Computed values

HSE06 hybrid DFT predicts that AlB2-type tantalum diboride has a density of states within about 0.4 eV of the Fermi level of 0.288 states/eV per atom.
DFT (PBEsol) gives tetragonal Be2CuAlTe4 (I-42m) (at 4.5 GPa) a volume of 23 Å³ per atom.